Computed values

formula & symmetry & case & method & result \\
\hline
Ta$_{5}$VC$_{3}$ & P3m1, No. 156 & neutral v$_\text{Ta}$ (site 2 of 5), supercell of 36 atoms & r²SCAN & electronic DOS in a window of about ±0.4 eV centered on the Fermi energy 0.356 states/eV per atom \\
Pd5S2 & C2/c & - & HSEsol & electronic DOS in a window of about ±0.4 eV centered on the Fermi energy 0.386 states/eV per atom \\
Ni9Sn2Sb & P4/mmm & - & GGA-PBEsol & electronic DOS in a window of about ±0.4 eV centered on the Fermi energy 0.606 states/eV per atom \\
rock-salt gallium(II) telluride & - & N$_\text{Te}$, 1-in-16 replacement & GGA-PBEsol & electronic DOS in a window of about ±0.4 eV centered on the Fermi energy 0.374 states/eV per atom \\
MnMoP2 & P63/mmc & - & GGA-PBEsol & electronic DOS in a window of about ±0.4 eV centered on the Fermi energy 0.534 states/eV per atom; spin polarisation near the Fermi level -6.33 %; max. atomic spin moment m$_{s}$ 1.486 μ_B \\
Ca4Pd2Au & R-3m & neutral Au-on-Pd antisite, 28-atom cell & r²SCAN & electronic DOS in a window of about ±0.4 eV centered on the Fermi energy 0.512 states/eV per atom \\
V3PdN & R-3m & - & GGA-PBEsol & electronic DOS in a window of about ±0.4 eV centered on the Fermi energy 0.978 states/eV per atom \\
Rh$_{3}$Zn$_{2}$Al & Cmmm, No. 65 & - & HSE03 & electronic DOS in a window of about ±0.4 eV centered on the Fermi energy 0.281 states/eV per atom \\
A15 V$_{3}$Al & - & Ru$_\text{Al}$, 1-in-8 replacement & BEEF-vdW & electronic DOS in a window of about ±0.4 eV centered on the Fermi energy 1.351 states/eV per atom; total magnetic moment per cell 0.009 μ_B; max. atomic spin moment m$_{s}$ 0.000 μ_B \\
Ru$_{2}$B$_{3}$ & P6$_{3}$/mmc, No. 194 & F$_\text{B}$ (6-fold site), 1-in-24 replacement & HISS & electronic DOS in a window of about ±0.4 eV centered on the Fermi energy 0.222 states/eV per atom \\
Y3RhGe3 & P-1 & - & r2SCAN+rVV10+SOC & electronic DOS in a window of about ±0.4 eV centered on the Fermi energy 0.508 states/eV per atom \\
Sr2CuO2Cl2 & I4/mmm & - & BEEF-vdW & electronic DOS in a window of about ±0.4 eV centered on the Fermi energy 0.132 states/eV per atom \\
FeCo$_{4}$Al$_{5}$ & P4/mmm, No. 123 & - & r²SCAN & electronic DOS in a window of about ±0.4 eV centered on the Fermi energy 0.441 states/eV per atom; spin polarisation near the Fermi level -24.62 %; max. atomic spin moment m$_{s}$ 0.531 μ_B \\
BaPd$_{6}$Si$_{4}$ & P-6m2, No. 187 & Ga$_\text{Si}$ (8-fold site), 1-in-12 replacement & optB88-vdW & electronic DOS in a window of about ±0.4 eV centered on the Fermi energy 0.408 states/eV per atom \\
RhPt2 & I4/mmm & neutral H interstitial, 27-atom cell & r2SCAN+D3(BJ) & electronic DOS in a window of about ±0.4 eV centered on the Fermi energy 1.465 states/eV per atom \\
Y$_{3}$Cu$_{2}$Pd$_{2}$Ga$_{4}$ & Cm, No. 8 & - & mBEEF & electronic DOS in a window of about ±0.4 eV centered on the Fermi energy 0.566 states/eV per atom \\
Hf$_{3}$PdNiSi$_{3}$ & Amm2, No. 38 & - & GGA-PBEsol & electronic DOS in a window of about ±0.4 eV centered on the Fermi energy 0.430 states/eV per atom \\
Sc$_{5}$Ge$_{3}$ & P6$_{3}$/mcm, No. 193 & - & LAK & electronic DOS in a window of about ±0.4 eV centered on the Fermi energy 0.536 states/eV per atom \\
La6Sn2Te3S & P-1 & neutral H interstitial, 36-atom cell & r²SCAN & electronic DOS in a window of about ±0.4 eV centered on the Fermi energy 0.370 states/eV per atom \\
V7Co & Im-3m & Ti substituting for V (next to 8 V), 1 in 28 & r2SCAN+rVV10 & electronic DOS in a window of about ±0.4 eV centered on the Fermi energy 1.261 states/eV per atom \\
La$_{8}$Ge$_{3}$AsTe$_{4}$ & R-3m, No. 166 & - & DFT-LDA & electronic DOS in a window of about ±0.4 eV centered on the Fermi energy 0.270 states/eV per atom \\
Y$_{2}$Ge & P31m, No. 157 & Al$_\text{Ge}$ (site 2 of 2), 1-in-9 replacement & GGA-PBEsol & electronic DOS in a window of about ±0.4 eV centered on the Fermi energy 1.242 states/eV per atom \\
Co$_{2}$ZrSi$_{2}$ & I4/mmm, No. 139 & Mg$_\text{Co}$, 1-in-10 replacement & HISS & electronic DOS in a window of about ±0.4 eV centered on the Fermi energy 0.287 states/eV per atom \\
Ti3TaGe2Si6 & C222 & - & GGA-PBEsol & electronic DOS in a window of about ±0.4 eV centered on the Fermi energy 0.284 states/eV per atom \\
UPtGa & P-62m & - & SOGGA & electronic DOS in a window of about ±0.4 eV centered on the Fermi energy 1.739 states/eV per atom; spin polarisation near the Fermi level 65.89 %; max. atomic spin moment m$_{s}$ 1.854 μ_B \\
Ti$_{5}$GeSi$_{2}$ & Ama2, No. 40 & - & r²SCAN & electronic DOS in a window of about ±0.4 eV centered on the Fermi energy 0.645 states/eV per atom \\
ScCoIn$_{5}$ & P4/mmm, No. 123 & Cu$_\text{Co}$, 1-in-4 replacement & HSE & electronic DOS in a window of about ±0.4 eV centered on the Fermi energy 0.349 states/eV per atom \\
SrRuIrGa$_{2}$ & I-4m2, No. 119 & - & HISS & electronic DOS in a window of about ±0.4 eV centered on the Fermi energy 0.507 states/eV per atom \\
Ba$_{2}$Au$_{4}$Ga$_{3}$Sb & P-4m2, No. 115 & As$_\text{Sb}$, 1-in-4 replacement & GGA-PBEsol & electronic DOS in a window of about ±0.4 eV centered on the Fermi energy 0.505 states/eV per atom \\
La$_{2}$CuZn$_{4}$Al$_{3}$ & P-4m2, No. 115 & neutral Al$_\text{La}$, supercell of 30 atoms & BLYP & electronic DOS in a window of about ±0.4 eV centered on the Fermi energy 0.450 states/eV per atom \\
Zr$_{2}$S$_{3}$ & R-3, No. 148 & neutral H$_\text{i}$, supercell of 40 atoms & r2SCAN+SOC & electronic DOS in a window of about ±0.4 eV centered on the Fermi energy 0.406 states/eV per atom \\
GaB$_{5}$P$_{6}$ & P3m1, No. 156 & - & HISS & electronic DOS in a window of about ±0.4 eV centered on the Fermi energy 0.023 states/eV per atom \\